Q: What does r2SCAN meta-GGA give for the TiSi/Si (111) interface, with Ge segregation?
A: The interfacial energy γ is 1.29 J/m2.

Task: estimate the r2SCAN meta-GGA result for the Hf3Rh5/4H-SiC (0001) interface.
Answer: interfacial energy γ 1.35 J/m2